Calculated properties

tetragonal Ag2BiTb5 (I4/mcm); r2SCAN meta-GGA; mean E_vac for a set of vacancies 1.37 eV
monoclinic CdCu2In2Se5 (Cm); the study of doping limits (r2SCAN+rVV10, against HSE06's band edges); E_CBM − E_pin for n-type doping -0.13 eV; p-type Fermi level limit above Ev 0.04 eV; max(n-type doping limit below CBM, p-type doping limit above VBM) 0.04 eV
monoclinic C7F8GeN8S8Sn8 (Cm), spin-restricted; HSE06+D3; cell volume per atom 20 Å³ per atom
CuSnPTe (R3m); r2SCAN+rVV10; compression modulus 64 GPa
CaAlBi (I4/mmm); r2SCAN+rVV10; compression modulus 42 GPa
orthorhombic AlAuCd2S4 (Fmm2); r2SCAN meta-GGA; net spin moment 0.0 μB per atom
orthorhombic Bi2Cd (Pnnm); r2SCAN+rVV10; E_f 0.1 eV/atom
tetragonal O10Sn2Ti3 (P-421m); r2SCAN+rVV10; net spin moment 0.0 μB per atom